{"compound": "a-InGaZnO4 (cooling rate 270 K/ps)", "system": "O atom (bonded to 2 Ga and 1 Zn; 2.52 Å from the defect) at interstitial H (charge -1; as H on metal; nearest metals Ga at 1.8 Å, Zn at 1.8 Å, Zn at 2.0 Å, Ga at 2.7 Å and In at 3.5 Å)", "method": "LAK on r2SCAN geometries", "remark": "such values missed their lab check; a learned potential made the glass; usually not the lowest form at this charge", "electric quadrupole coupling constant C_Q of the O-17 nucleus [MHz]": 3.95}